Calculated properties

r2SCAN run on InGaNAs(1 1 0) surface [Pmc21, no. 26], 16.4 Å thick layer finished: surface formation energy = 0.69 J/m^2
r2SCAN run on Sc4PtCu2Ga [R-3m], (10-10) surface, 4.0 Å film finished: surface formation energy = 1.55 J/m^2
vdW-DF3-opt1 run on Y2CuSe [Cmcm], (100) surface, 15.4 Å film (remark: doubtful: it includes the strain energy of another functional's geometry) finished: surface formation energy = 1.37 J/m^2
SevenNet-0 (machine-learned potential) run on Y3RhAl3Sn2(10-10) surface [P-62m, no. 189], 12.4 Å thick layer finished: surface formation energy = 0.91 J/m^2
PET-MAD-S 1.6 (machine-learned potential) run on Ti3MoPt(1 1 0) surface [Cmcm, no. 63], 8.5 Å thick layer finished: surface formation energy = 2.48 J/m^2
r2SCAN+D4 run on Mg2Ga2Al3(1 1 0) surface [C2/m, no. 12], 11.2 Å thick layer (remark: doubtful: it includes the strain energy of another functional's geometry) finished: surface formation energy = 1.07 J/m^2
PBEsol run on BaSr2Zn(1 1 0) surface [P4mm, no. 99], 5.7 Å thick layer finished: surface formation energy = 0.42 J/m^2
MS0 run on La2Pt2In(1 0 0) surface [P4/mbm, no. 127], 11.8 Å thick layer (remark: doubtful: it includes the strain energy of another functional's geometry) finished: surface formation energy = 1.21 J/m^2